First-principles data

r²SCAN run on Sc₂FeRh₉ (space group P4/mmm, no. 123) finished: Sc 3d contribution to N(E_F) in states per eV per Sc atom = 0.34, Fe 3d contribution to N(E_F) in states per eV per Fe atom = 0.69, Rh 4d contribution to N(E_F) in states per eV per Rh atom = 0.80
r²SCAN run on TlCdScF₆ (space group Imma, no. 74) finished: formation energy = -3.11 eV per atom
r²SCAN run on YBiTeO₆ (space group P-31c, no. 163) finished: first-order pressure coefficient of the electronic gap = 5.6 meV/GPa, theoretical ∂E_g/∂(ln V) = -0.66 eV, theoretical volume deformation potential of the minimum direct band gap = -0.66 eV, bulk modulus = 119 GPa
r²SCAN run on Pd7Ga (space group Fm-3m) (remark: metallic, and in good metals electrons carry most of the heat) finished: electronic part of the thermal conductivity at 300 K derived from the electrical resistivity via the W–F law = 32 W m-1 K-1, Pugh ratio (K/G) = 4.03, v_l = 4.61 km/s, transverse wave speed c_T = 1.99 km/s, Debye velocity = 2.25 km/s, Debye temperature θ_D = 273 K, κ_min = 0.79 W m-1 K-1
r²SCAN run on Sc₅Ta (space group Amm2, no. 38) finished: net spin magnetic moment including spin–orbit interaction = 1.35 μB per formula unit
r²SCAN run on HfRh₄In₃ (space group I4/mmm, no. 139) finished: real part of the dielectric constant at a wavelength of 633 nm = 7.3, imaginary part of the dielectric function at 633 nm = 22
r²SCAN run on BaCa₂YPt (space group P4/mmm, no. 123) finished: formation energy = -0.48 eV per atom
r²SCAN run on LaCu₂In₅ (space group Immm, no. 71) finished: maximum ρλ over the transport axes = 26.6 ×10⁻¹⁶ Ω m²